Simulation summary

r²SCAN+rVV10 predicts that the reaction Ru(acac)2(CO)2 → Ru(acac)2(CO)* + CO (Ru(acac)2(CO)2 = bis(acetylacetonato)dicarbonylruthenium) on TiN(111) with θ(O) = 1 at the next N sites and θ(H) = 1/3 on top of the O (A = 1.62 nm² per cell) (remark: this method missed its lab check on barriers; the saddle may be that of another motion) has an ETS − EIS, with the adsorbed state as initial state (IS) of 1.92 eV and a transition-state energy relative to the separated reactants of 0.85 eV. ωB97M-V//r²SCAN+rVV10 predicts that the reaction Ru(cymene)(chd·H)* + H2 → RuH(cymene)* + chd·H2 on a-HfO2:OH (6.7 per nm²) with O-Ru(cymene)(chd·H)* from the O-H* + Ru(cymene)(chd) step (A = 1.19 nm² per cell) (remark: not checked against measurements; a lower path may exist; an unconfirmed saddle; one patch of a glass that a learned potential made) has an ETS − EIS, with the adsorbed state as initial state (IS) of 1.48 eV and a transition-state energy relative to the separated reactants of 1.32 eV.